Rb2KI3Br6 (space group C2/m) / hybrid DFT (HSE06) / average K-site bond length (14 nearest neighbors): 3.997 Å